Relaxed structures from a DFT study of Mg on Ge's site in Ge4SeS3 (P-1)

They can include metastable forms and reference structures, such as a clean host or a free molecule. Learned potentials proposed many of the starting structures, and made any amorphous part.

A periodic cell (Ge31MgS24Se8, charge +2), relaxed in HSE06:
64
Lattice="2.3529 -11.3034 -0.0003 -11.5463 -0.0593 -0.0006 -3.515 2.8268 -10.6645" pbc="T T T"
Ge -2.281 -1.759 -9.523
Ge -8.107 -1.728 -9.464
Ge -12.526 -7.482 -9.389
Ge -6.903 -7.27 -9.42
Ge -11.424 1.017 -9.386
Ge -5.716 0.978 -9.37
Ge -10.3 -4.619 -9.321
Ge -4.714 -4.611 -9.329
S -4.665 -2.242 -9.195
S -3.366 -7.908 -9.058
S -9.195 -7.839 -9.1
S -10.461 -2.19 -9.075
S -13.851 0.585 -9.129
S -8.115 0.701 -9.116
S -12.684 -5.072 -9.013
S -7.051 -4.896 -8.985
S -4.052 -4.984 -7.075
S -5.15 0.605 -7.069
Se -6.407 -7.737 -6.992
S -9.832 -5.027 -6.965
Se -7.593 -2.063 -6.966
S -10.954 0.635 -7.031
Se -0.552 -7.854 -6.896
Se -1.752 -2.174 -6.924
Ge -5.081 -1.784 -6.802
Ge -2.775 0.937 -6.799
Ge -8.593 1.025 -6.75
Ge -9.594 -7.436 -6.693
Ge -3.93 -7.363 -6.673
Ge -1.665 -4.704 -6.713
Ge -10.751 -1.756 -6.709
Ge -7.495 -4.578 -6.602
Ge -2.807 -1.395 -4.494
Ge -7.754 -6.747 -3.991
Ge -2.044 -6.337 -3.957
Ge -5.249 -3.874 -4
Ge -11.066 -3.834 -3.952
Ge -8.964 -1.02 -4.016
Ge -9.977 -9.498 -3.823
Se -5.242 -6.382 -3.795
Se -6.466 -0.671 -3.803
Ge -3.764 -9.522 -3.746
S -7.568 -9.127 -3.68
Se -11.068 -6.362 -3.746
S -2.782 -3.79 -3.725
S -8.71 -3.427 -3.712
Se -12.078 -0.752 -3.749
S -1.542 -9.998 -2.936
S -3.679 -0.506 -1.882
S -5.773 -3.455 -1.66
S -4.654 -9.134 -1.572
S -2.345 -6.381 -1.574
S -8.103 -6.252 -1.646
S 0.051 -3.517 -1.561
S -9.307 -0.638 -1.635
S 1.391 -9.046 -1.451
Ge -8.178 -3.855 -1.386
Ge -7.072 -9.513 -1.331
Ge -10.432 -6.745 -1.261
Ge -4.747 -6.732 -1.292
Ge -2.33 -3.968 -1.274
Ge -6.012 -1.063 -1.342
Ge -11.626 -1.15 -1.235
Mg -0.788 -9.704 -0.495

A periodic cell (Ge31MgS24Se8), relaxed in DD-RSH-CAM:
64
Lattice="2.3529 -11.3034 -0.0003 -11.5463 -0.0593 -0.0006 -3.515 2.8268 -10.6645" pbc="T T T"
Ge -12.605 -7.435 -9.487
Ge -6.873 -7.31 -9.433
Ge -10.305 -4.619 -9.352
Ge -4.637 -4.608 -9.365
Ge -8.064 -1.771 -9.429
Ge -2.229 -1.777 -9.428
Ge -11.44 1.001 -9.382
Ge -5.72 1.002 -9.428
S -3.439 -7.855 -9.171
S -9.177 -7.851 -9.105
S -12.687 -5.029 -9.055
S -10.43 -2.203 -9.058
S -4.624 -2.237 -9.104
S -13.834 0.59 -9.089
S -8.108 0.647 -9.074
S -7.007 -4.933 -8.995
S -4.014 -5.012 -7.073
S -5.15 0.639 -7.06
Se -6.36 -7.78 -6.997
Se -0.566 -7.793 -6.962
S -9.816 -5.026 -6.986
S -10.942 0.626 -7.016
Se -7.557 -2.103 -6.922
Se -1.773 -2.123 -6.917
Ge -3.85 -7.402 -6.764
Ge -9.614 -7.428 -6.705
Ge -1.635 -4.653 -6.694
Ge -10.807 -1.772 -6.686
Ge -5.034 -1.751 -6.707
Ge -8.572 0.987 -6.708
Ge -2.775 0.985 -6.732
Ge -7.462 -4.622 -6.614
Ge -7.697 -6.769 -3.957
Ge -5.302 -3.867 -3.97
Ge -9.939 -9.506 -3.863
Ge -4.017 -9.515 -3.93
Ge -1.881 -6.861 -3.903
Ge -11.12 -3.897 -3.943
Ge -8.868 -1.093 -3.939
Ge -3.115 -1.115 -3.871
Se -5.178 -6.393 -3.79
S -7.541 -9.158 -3.659
Se -10.929 -6.426 -3.711
S -8.746 -3.502 -3.659
S -2.932 -3.537 -3.655
Se -12.14 -0.748 -3.711
Se -6.343 -0.744 -3.717
S -1.735 -9.174 -3.349
S -4.649 -9.157 -1.617
S -8.048 -6.312 -1.589
S -2.314 -6.327 -1.576
S -5.82 -3.555 -1.6
S -0.032 -3.493 -1.581
S -9.262 -0.676 -1.58
S 1.318 -9.093 -1.487
S -3.479 -0.868 -1.5
Ge -7.022 -9.548 -1.304
Ge -4.688 -6.745 -1.297
Ge -8.195 -3.913 -1.317
Ge -2.434 -3.908 -1.298
Ge -10.398 -6.784 -1.219
Ge -5.832 -1.158 -1.23
Ge -11.622 -1.14 -1.242
Mg -0.981 -9.78 -0.976

A periodic cell (Ge31MgS24Se8, charge +2), relaxed in DD-RSH-CAM:
64
Lattice="2.3529 -11.3034 -0.0003 -11.5463 -0.0593 -0.0006 -3.515 2.8268 -10.6645" pbc="T T T"
Ge -2.282 -1.76 -9.541
Ge -8.109 -1.726 -9.475
Ge -12.526 -7.484 -9.397
Ge -6.905 -7.269 -9.429
Ge -11.421 1.015 -9.393
Ge -5.713 0.976 -9.374
Ge -10.298 -4.621 -9.324
Ge -4.716 -4.611 -9.334
S -4.667 -2.239 -9.199
S -3.365 -7.91 -9.058
S -9.199 -7.84 -9.102
S -10.463 -2.19 -9.078
S -13.851 0.585 -9.136
S -8.116 0.705 -9.122
S -12.682 -5.073 -9.012
S -7.056 -4.893 -8.985
S -4.053 -4.981 -7.074
S -5.148 0.607 -7.065
Se -6.411 -7.736 -6.993
S -9.832 -5.03 -6.961
Se -7.595 -2.058 -6.968
S -10.954 0.634 -7.03
Se -0.554 -7.856 -6.896
Se -1.754 -2.173 -6.928
Ge -5.079 -1.784 -6.799
Ge -2.772 0.933 -6.799
Ge -9.591 -7.44 -6.686
Ge -3.93 -7.364 -6.666
Ge -1.666 -4.706 -6.707
Ge -10.749 -1.757 -6.705
Ge -8.592 1.023 -6.748
Ge -7.494 -4.577 -6.595
Ge -2.811 -1.394 -4.501
Ge -7.758 -6.745 -3.996
Ge -2.051 -6.35 -3.963
Ge -5.249 -3.871 -4.003
Ge -11.067 -3.838 -3.954
Ge -8.966 -1.015 -4.023
Ge -9.983 -9.5 -3.824
Se -5.242 -6.385 -3.796
Se -6.464 -0.667 -3.803
Ge -3.753 -9.514 -3.744
S -7.573 -9.127 -3.68
Se -11.069 -6.371 -3.746
S -2.782 -3.794 -3.729
S -8.711 -3.424 -3.713
Se -12.077 -0.755 -3.745
S -1.532 -9.996 -2.937
S -3.671 -0.503 -1.881
S -5.771 -3.451 -1.655
S -4.652 -9.132 -1.568
S -2.344 -6.381 -1.57
S -8.104 -6.252 -1.644
S 0.052 -3.521 -1.557
S -9.305 -0.637 -1.633
S 1.39 -9.05 -1.445
Ge -8.178 -3.852 -1.381
Ge -7.073 -9.511 -1.326
Ge -10.433 -6.748 -1.255
Ge -4.746 -6.729 -1.283
Ge -2.334 -3.966 -1.27
Ge -6.004 -1.056 -1.333
Ge -11.624 -1.151 -1.224
Mg -0.788 -9.706 -0.494
